Simulation summary

Task: estimate the r2SCAN meta-GGA result for Ni$_{3}$MgLi$_{2}$O$_{8}$ in #186.
Answer: volume 9.2 Å3/atom

Task: estimate the r2SCAN meta-GGA result for K4Hf3Ti9N16 in P1.
Answer: volume 11.8 Å3/atom

Task: estimate the r2SCAN meta-GGA result for Zn$_{9}$Pt$_{16}$Mg$_{24}$ in #160.
Answer: volume 17.1 Å3/atom

Q: What does r2SCAN meta-GGA give for Ir2ZnGe2 in P-4c2?
A: The volume is 15.5 Å3/atom.

Q: What does r2SCAN meta-GGA give for CH in #164?
A: The volume is 6.8 Å3/atom.

Q: What does r2SCAN meta-GGA give for RuPtBi$_{12}$Y$_{2}$O$_{24}$ in #148?
A: The volume is 16.6 Å3/atom.

Q: What does r2SCAN meta-GGA give for Tc$_{2}$Si in #139?
A: The volume is 13.2 Å3/atom.

Task: estimate the r2SCAN meta-GGA result for Be$_{16}$Mg$_{7}$N$_{15}$ in #162.
Answer: volume 7.6 Å3/atom

Task: estimate the r²SCAN+D4 result for As$_{4}$S$_{30}$ in #1.
Answer: volume 28.1 Å3/atom

Task: estimate the r2SCAN meta-GGA result for AuCr$_{2}$B$_{2}$ in #119.
Answer: volume 10.4 Å3/atom

Task: estimate the r²SCAN+rVV10 result for AlGeSe in #166.
Answer: volume 24.3 Å3/atom

Task: estimate the r²SCANh result for Sr3Bi2Al2O3 in P63.
Answer: volume 25.0 Å3/atom